[r2SCAN+U] orthorhombic Ba5Ti4TaO15 (No. 65): 2p-projected electron count per O site in the occupied bands = 5.0, O 2p-band center vs. EF (occupied states) = -4.83 eV
[r2SCAN+rVV10] PdP2S6 (C2): hole effective mass along the b axis = 1.0 mₑ, effective mass of holes in the a direction = 1.2 mₑ, mh* (⊥ ab plane) = 6.4 mₑ
[r2SCAN+rVV10] triclinic C32H32CuN2O10 (No. 2): energy separation to the next valence band of the same spin = 0.77 eV, energy spacing ΔE between the α- and β-spin valence-band tops = 0.57 eV
[r²SCAN] cubic Ba4AgTi3O12 (No. 229): interband ε2 at 3 eV = 1.8, interband ε2 at 5 eV = 5.7